Computed values

Formula & Case & Method & Remark & Result \\
\hline
H/Si(001)-(2×1) (fully covered apart from the reacting sites) & band of the antisymmetric C-H stretch of CH3 bonded to Si (2 modes per cell) at the reacting site after the step SiH3CH3(g) → SiH3* + CH3* (at the two atoms of one dimer (bare Si and bare Si)), 2.4 nm² supercell & r2SCAN+rVV10 & the product may have lower forms & intensity-weighted band center in the harmonic approximation 3112 cm^-1; anharmonic vibrational frequency in the Morse approximation 2983 cm^-1; harmonic band position after H → D exchange 2302 cm^-1 \\
a-InGaZnO (In:Ga:Zn = 3:1:1) & O atom (neighbours Zn at 1.94 Å (which has 4 O), Zn at 1.95 Å (5 O), In at 2.08 Å (6 O), In at 2.45 Å (6 O)), quenched structure 6, no defects, broadening of 1 eV, energy axis shifted so the ZnO peak matches experiment & r2SCAN with a full core hole & such values missed their lab check; a learned potential made the glass & O K-edge XAS peak position (5th of 5 peaks) 544.9 eV \\
gas-phase dissociative electron attachment e⁻ + MgCl(NEtMe) → MgCl⁻ + NEtMe & - & PBE0-D3(BJ)//ωB97X-D3(BJ) & not checked against measurements & 0 K thermochemical threshold energy 1.22 eV \\
In-Ga-O in the amorphous phase (In:Ga at. ratio 3:1) & O atom (bonded to 2 In and 1 Ga; to 3 In and 1 Ga without the defect; 2.75 Å from the defect) at an O vacancy holding one H (charge +1; as H on metal; the missing O was bonded to 3 In and 1 Ga; nearest metals In at 2.1 Å, In at 2.1 Å, Ga at 2.4 Å, In at 2.6 Å and In at 3.6 Å) & LAK on r2SCAN geometries & such values missed their lab check; a learned potential made the glass & nuclear quadrupole coupling constant C_Q of ¹⁷O 2.65 MHz \\
β-Si3N4(0001) with a mixed termination of 6.0 OH nm⁻² and 6.0 NH nm⁻² & etch step (*N)Si(OH)3 + H2O(g) → *NH + Si(OH)4(g) (H2O breaking the last Si-N back bond, with a neighbouring group of the surface as the proton's relay; once the site has reacted with 2 H2O), 1.50 nm² supercell & r2SCAN+rVV10 & this method missed its lab check on barriers; the reference surface relaxed to a lower form; the surface is metastable, as it has a lower form & activation energy from the adsorbed state 1.73 eV; saddle-point energy relative to the separated-reactant asymptote 1.05 eV; reverse activation energy relative to the adsorbed products 1.83 eV \\
interstitial H near the Al2O3–InP(001) interface (In-terminated InP) & 1.5 Å into the InP from interface 2, the lower cation-terminated (001) face of InP against Al2O3, bonded to 1 P at charge +1, bonded to 2 In at charge -1 & HSE06 & one site in one model & total spin moment in charge state 0 1 μ_B; closest-neighbor bond length of the H atom, to P, charge state 0 1.415 angstrom; IAO charge on the hydrogen atom (q = 0) 0.01 e; Hirshfeld spin moment of the In atom carrying the most spin, charge state 0 0.31 μ_B \\
AlN & (Va_Al–Zr_Al) defect complex, charge 0, spin 1, about Cs symmetry, nucleus: Al with 4 N at 1.87 to 1.89 Å, 1.89 Å from the atom with the most spin, mean of 2 alike & HSE06 & - & ²⁷Al CQ 4.09 MHz; ηQ 0.55; ∫(ρ↑ − ρ↓) dV over the atom's Voronoi cell 0.003 electrons; s contribution to the site's PAW-sphere spin magnetisation -0.003 electrons; atomic p spin population ρp (PAW sphere) -0.005 electrons; d-orbital spin population in the atom's PAW sphere 0.005 electrons \\
tetragonal rutile SnO2 & silver interstitial migration, path: the lowest for long-range travel along one line, charge +2 & HSE06 & not checked against measurements & migration barrier Em 0.39 eV; migration volume ΔVm = ∂Em/∂P -0.4 Å^3 \\